{"formula": "Aurivillius-phase SrBi₂Ta₂O₉", "sg": "Cmc2₁", "case": "Ce at the Ta position", "xc": "r²SCAN", "nearest-neighbour distance d_NN of Ce (neighbour: O), charge +1 [Å]": 2.13, "magnitude of the Ce displacement from its lattice site for defect charge +1 [Å]": 0.24, "nearest-neighbour distance d_NN of Ce (neighbour: O), charge -1 [Å]": 2.11, "magnitude of the Ce displacement from its lattice site for defect charge -1 [Å]": 0.13}
{"formula": "α-quartz GeO₂", "sg": "P3₁21", "case": "Ce at the Ge position", "xc": "DD-RSH-CAM", "nearest-neighbour distance d_NN of Ce (neighbour: O), charge +2 [Å]": 1.95, "magnitude of the Ce displacement from its lattice site for defect charge +2 [Å]": 1.51, "nearest-neighbour distance d_NN of Ce (neighbour: O), charge +1 [Å]": 1.99, "magnitude of the Ce displacement from its lattice site for defect charge +1 [Å]": 1.17, "nearest-neighbour distance d_NN of Ce (neighbour: O), charge 0 [Å]": 2.05, "magnitude of the Ce displacement from its lattice site for defect charge 0 [Å]": 0.23}